First-principles data

- diffusion of H along the Σ9 (221)[1$\bar{1}$0] symmetric tilt grain boundary of fcc Rh: PBEsol (remark: the same calculation in r2SCAN missed its lab check) hydrogen interstitial migration energy in the [1$\bar{1}$0] direction 0.11 eV, hydrogen interstitial migration energy in the [11$\bar{4}$] direction 0.68 eV
- H diffusion along the Σ9 (114)[1-10] symmetric tilt grain boundary in bcc Mo: r2SCAN (remark: this method missed its lab check) hydrogen interstitial migration energy in the [1$\bar{1}$0] direction 0.27 eV, hydrogen interstitial migration energy in the [22$\bar{1}$] direction 0.99 eV